{"compound": "ZnInGaO4", "space_group": "R3m", "system": "Rh substituting for In", "method": "r2SCAN", "shortest Rh–O bond length, q = +2 [Å]": 1.99, "off-center distance of the Rh dopant, charge state +2 [Å]": 0.01, "shortest Rh–O bond length, q = +1 [Å]": 2.02, "off-center distance of the Rh dopant, charge state +1 [Å]": 0.01, "shortest Rh–O bond length, q = 0 [Å]": 2.08, "off-center distance of the Rh dopant, charge state 0 [Å]": 0.02}
{"compound": "monoclinic HfO2", "system": "Rh substituting for Hf", "method": "HSE06", "shortest Rh–O bond length, q = -1 [Å]": 1.96, "off-center distance of the Rh dopant, charge state -1 [Å]": 0.30, "shortest Rh–O bond length, q = -2 [Å]": 2.00, "off-center distance of the Rh dopant, charge state -2 [Å]": 0.32, "shortest Rh–O bond length, q = -3 [Å]": 1.98, "off-center distance of the Rh dopant, charge state -3 [Å]": 0.89}